Calculated properties

- CdMg2S4Zn [P-4m2]: DFT-r2SCAN frequency of the lowest Γ-point optical mode (negative values denote imaginary frequencies) 55.49 1/cm, one-third of the trace of the high-frequency dielectric tensor 4.532, mean long-wavelength refractive index 2.129, birefringence n_∥ − n_⊥ relative to the optic axis -0.015